| compound | system | functional | remark | result |
|---|---|---|---|---|
| H_O in low-density a-InGaZnO₄ (4.75 g/cm³) | Fermi level at the conduction band minimum, against ½O2 and ½H2 | HSE06 (relaxed in HSE06) | a learned potential made the glass; not checked against measurements; some of its traps are shallow in r2SCAN, and may ionise in a larger cell | σ(E_f) over sites, q = -1 0.52 eV |
| bare Cu(111) surface | surface Cu atom (bonded to 9 Cu, and to Cl of the adsorbate; level with the adsorbate-free surface's top heavy atom; one of 4 alike) beside reacted SiMeCl3 (split into CH3Cl2Si (on Cu) and Cl (on Cu)), coverage 1.14 per nm² | r2SCAN ΔSCF on r2SCAN+rVV10 geometries | its lab check passed, but had no case like this; other products may be lower | Cu 2p3/2 core-level binding energy (CLBE, Fermi-level reference, aligned to one measured peak) 932.59 eV; Cu 2p3/2 binding energy shift relative to the substrate peak -0.21 eV; initial-state component of the Cu 2p3/2 binding energy shift with respect to the substrate line -0.35 eV; final-state (screening) contribution to the Cu 2p3/2 binding energy shift from the substrate line 0.14 eV |
| pristine W(110) | reaction [C2H3O2]* + Ta(NMe2)5 → NMe2* + [C2H3O2]Ta(NMe2)4* (Ta(NMe2)5 = pentakis(dimethylamido)tantalum) at a full inhibitor layer of acetic acid (bound by AcOH → C2H3O2* + ½ H2; 7.4 per nm²), less one molecule per cell,, 1.48 nm² cell, gas at 10 Pa | transition-state theory on optB88-vdW//r2SCAN+rVV10 | not checked against measurements; from a constrained structure, not a true saddle; the final products' energy is unknown; with estimated vibrations | log₁₀ of the net reaction rate per surface site (s⁻¹) at 150 °C, side reactions ignored -93.7; log₁₀ of the net reaction rate per surface site (s⁻¹) at 250 °C, side reactions ignored -77.0; log₁₀ of the net reaction rate per surface site (s⁻¹) at 350 °C, side reactions ignored -65.6 |
| C interstitial within a freestanding 2H-MoTe₂ monolayer | - | rev-vdW-DF2 | such values missed their lab check | E(+1/+2) - E_VBM -0.27 eV; E_CBM - E(+1/+2) 1.37 eV; vacuum-referenced (+2/+1) charge transition level -5.35 eV; E(0/+1) - E_VBM 0.03 eV; E_CBM - E(0/+1) 1.08 eV; vacuum-referenced (+1/0) charge transition level -5.05 eV |
| gaseous Pd(iPr-fmd)2 | iPr-fmd: N,N'-diisopropylformamidinato | PBE0-D3(BJ) | - | permanent dipole moment 0.39 D; E_HOMO -5.50 eV; calculated HOMO-LUMO energy gap 4.84 eV; zero-point vibrational correction 1138.5 kJ/mol; standard molar entropy at 298 K 680 J/(mol K); ω of the strongest IR band (harmonic) 1638 1/cm |
| atomic Si adsorbed on Mo(110) precovered with 7.1 SiCl per nm² | 1.12 nm² cell | rev-vdW-DF2 | - | nearest-neighbour Si_ads–Mo_surf distance 2.49 angstrom |
| a shorted capacitor of polar (Pca21) Hf0.5Zr0.5O2 (001) between Mo(110) electrodes | 8 cation planes thick, ordered alloy, bcc Mo strained to fit the film, abrupt single-domain model, polarization counted from cubic fluorite, with 1/6 O added for each outermost cation at its top interface, polarized toward the top interface | PBEsol on r2SCAN+rVV10 geometries | the same calculation in HSE06 missed its lab check | Schottky barrier for electrons ΦBn (P away from the contact) 1.40 eV; Schottky barrier for electrons ΦBn (P toward the contact) 1.30 eV; hole Schottky barrier height with polarization pointing away from the interface 2.65 eV; p-type Schottky barrier with polarisation pointing towards the interface 2.75 eV |
| product complex of the gas-phase reaction MoO2Br2 + Si(OCH3)(OSiH3)3 → MoO2(OSi(OSiH3)3)Br + CH3Br | singlet; second reactant: a molecular model of a methoxy group; surface modeled: silica | PW6B95-D3(BJ)//ωB97X-D3(BJ) | not checked against measurements | enthalpy relative to the separated reactants at 298 K -61.3 kJ/mol |
| gas-phase dissociation ZnCl2(OMe2)⁻ (in loosely held pieces) → ZnCl(OMe2)⁻ (as loosely held pieces) + Cl | - | ωB97M-V//ωB97X-D3(BJ) | not checked against measurements | dissociation energy at 0 K 3.36 eV |
| clean (110) surface of NiAl | surface Ni atom (bonded to 6 Al and 4 Ni, and to Ga of the adsorbate; 0.2 Å below the adsorbate-free surface's top heavy atom; one of 2 alike) beside reacted GaMe3 (split into C2H6Ga (on Ni) and CH3 (on Al and Ni)), coverage 1.08 per nm² | PBEsol ΔSCF on r2SCAN+rVV10 geometries | its lab check passed, but had no case like this; other products may be lower | Ni 2p3/2 core-level binding energy (CLBE, Fermi-level reference, aligned to one measured peak) 852.81 eV; Ni 2p3/2 binding energy shift relative to the substrate peak -0.06 eV |
| homolytic cleavage of the Os–F bond in gaseous OsF | - | ωB97M-V//ωB97X-D3(BJ) | not checked against measurements; includes a large, rough spin-orbit shift | energy required to break the bond at T = 0 K 4.36 eV |
| 2×1-reconstructed clean Si(001) | reaction SbH3(g) → SbH2* + H* (dissociative adsorption) at neighbouring atoms of two dimers in one row (bare Si and bare Si), 2.36 nm² cell | rev-vdW-DF2//r2SCAN+rVV10 | r2SCAN+rVV10 missed its lab check on barriers; a state with two lone dangling bonds may have a lower, spin-polarized form | activation barrier from the adsorbed state 0.09 eV; relative energy of the transition state (zero = separated reactants) -0.53 eV; reverse reaction barrier 1.58 eV |
| (101) surface of α-cristobalite SiO₂ with Si-CH₃ groups at a coverage of 4.9 nm⁻² | O atom (in O2; bonded to O, and to C of the surface) of reacted O2 (turned into CH3O2 (with CH3 from the slab, on Si)), coverage 0.61 per nm² | r2SCAN ΔSCF on r2SCAN+rVV10 geometries | its lab check passed, but had no case like this; other products may be lower | initial-state component of the O 1s binding energy shift with respect to the substrate line 2.15 eV |
| Ce-doped t-ZrO₂ (P42/nmc, 12.5% cation substitution, dopants clustered on adjacent sites) | stress-free, Zr28Ce4O64 cell | DFT-HSE06 | not checked against measurements | average high-frequency dielectric constant ε∞ 4.86 |
| atomic O adsorbed on bare monoclinic HfO2(001) | coverage 0.95 per nm² | r2SCAN+rVV10 | not checked against measurements; the surface is metastable, as it has a lower form | adsorption energy (negative if bound) -3.00 eV; adsorption energy with respect to 1/2 O₂(g) -0.17 eV |
| 8.9°[111] (0 1 -1)/(1 5 -6) ATGB in fcc Ir | - | DFT-r2SCAN | not checked against measurements | grain boundary energy (γgb) 1.42 J m⁻² |
| pre-reaction complex of the gas-phase ligand exchange GaF₃ + SiH₂Cl₂ → GaClF₂ + SiH₂ClF | singlet | r2SCAN-D4//ωB97X-D3(BJ) | not checked against measurements | enthalpy relative to the separated reactants at 298 K -59.5 kJ/mol |
| gas-phase reaction SiPh(OMe)3 + H2O → SiPh(OH)(OMe)2 + MeOH | - | transition-state theory on ωB97M(2)//PBE0-D3(BJ) | not checked against measurements; the barrier from the reactants' complex may be much higher | log10(k_obs/s⁻¹) under pseudo-first-order conditions, 100 Pa co-reactant, 200 °C -9.7; log10(k_obs/s⁻¹) under pseudo-first-order conditions, 100 Pa co-reactant, 300 °C -7.8; log10(k_obs/s⁻¹) under pseudo-first-order conditions, 100 Pa co-reactant, 400 °C -6.4 |
| Ru(acac)3* on Ru(0001) with 13.2 Al* per nm² | 1.59 nm² cell, acac: acetylacetonate | rev-vdW-DF2 | this method missed its lab check on clean surfaces; the search may have missed a lower arrangement of the layer | adsorption energy E_ads (negative = bound) -0.62 eV |
| the gas-phase reaction Al(CH3CH(CH3)O)(CH3)2 + Si(O)(OSiH3)3 → Al(CH3CH(CH2)O)(CH3)2 + Si(OH)(OSiH3)3 | second reactant: a molecular model of a non-bridging oxygen, which is an Si-O radical; surface modeled: silica | ωB97X-D3(BJ) | the pair has a much lower bound form, so the molecule may stay on the site instead | entropy of reaction at 298 K and 1 bar -9.1 J/(mol K); ZPE correction to ΔH_rxn -7.9 kJ/mol |
| clean bixbyite In₂O₃(111) | reaction InCl3* + CO(g) → InCl3(CO)* at a top In atom (originally bonded to 5 O), 1.78 nm² cell | HSE06-D3(BJ)//r2SCAN+rVV10 | not checked against measurements; a state may be metastable; the last uptake includes an O atom's return to its site | reaction energy of the ligand's uptake 0.21 eV |
| the gas-phase dissociative electron attachment e⁻ + Hf(SiH3)(OMe)3 → Hf(OMe)3 + SiH3⁻ | - | ωB97M-V//ωB97X-D3(BJ) | not checked against measurements | thermochemical threshold at 0 K 1.52 eV |
| glassy HfAl₂O₅ | reaction Hf-O + H2O → Hf-OH + H-O of one molecule with one Hf-O bond, at one 2.07 Å bond picked for a low transition state, with the attacked Hf bonded to 7 O, and the leaving O to 2 Al and 1 Hf at angles of 103° and 104° to the bond | rev-vdW-DF2 on r2SCAN+rVV10 geometries | barely checked against measurements; a learned potential made the glass; other bonds change too; probably about 0.2 eV too low, to judge by coupled cluster on molecules; the search is unsure in glasses with a metal; the attacked bond doesn't fully break | ΔE‡ relative to the molecule's lowest minimum beside the bond 0.48 eV |
| a-InGaZnO (In:Ga:Zn = 5:1:3) | O atom (bonded to 2 In and 2 Zn at 1.92 to 2.61 Å), defect-free, quenched sample 3 | DFT-r2SCAN | such values missed their lab check; a learned potential made the glass | ¹⁷O quadrupolar coupling constant C_Q 1.96 MHz; ηQ 0.50 |